Simulation summary

Cd2MgZn7Te10 in Pm by GGA-PBEsol → electron effective mass 0.08 m_0
ZrSnSi2SO7 in Cm, No. 8 by GGA-PBE → electron effective mass 0.54 m_0
Sn3S2Se4 in Cm, No. 8 by PBE+D3(BJ) (remark: doubtful) → electron effective mass 0.30 m_0
Li4SeSO8 in P-1, No. 2 by r²SCAN → electron effective mass 1.01 m_0
Hf3Si3N8 in R3, No. 146 by GGA-PBE → electron effective mass 0.98 m_0
Ca2ZnN2 in I4/mmm, No. 139 by r²SCAN → electron effective mass 1.20 m_0
Ta2MoO8, 2D sheet by r2SCAN+D3(BJ) → electron effective mass 1.19 m_0
Ge2SSe in P21/m, No. 11 by optB86b-vdW (remark: doubtful) → electron effective mass 0.27 m_0